First-principles data

stibnite Sb<sub>2</sub>S<sub>3</sub>, sodium substitutional on antimony, Wyckoff position 4c, coordinated by 6 S at an average distance of 2.84 Å; r²SCAN+rVV10; Na–S nearest-neighbour bond length for charge +2: 2.69 Å; Δr(Na) from the lattice site, q = +2: 1.68 Å; Na–S nearest-neighbour bond length for charge 0: 2.79 Å; Δr(Na) from the lattice site, q = 0: 0.68 Å; Na–S nearest-neighbour bond length for charge -2: 2.80 Å; Δr(Na) from the lattice site, q = -2: 0.26 Å
cubic ordered ZnSe<sub>0.25</sub>S<sub>0.75</sub> (No. 215), sodium substitutional on zinc, ordered alloy; DD-RSH-CAM; Na–S nearest-neighbour bond length for charge +3: 2.63 Å; Δr(Na) from the lattice site, q = +3: 2.00 Å; Na–S nearest-neighbour bond length for charge +1: 2.54 Å; Δr(Na) from the lattice site, q = +1: 1.52 Å; Na–S nearest-neighbour bond length for charge -1: 2.52 Å; Δr(Na) from the lattice site, q = -1: 0.14 Å